Calculated properties

[PET-OMAD-S (machine-learned potential)] CuInO2 (space group Pna21), at 8 GPa: enthalpy relative to the P4mm structure = -86.96 meV/atom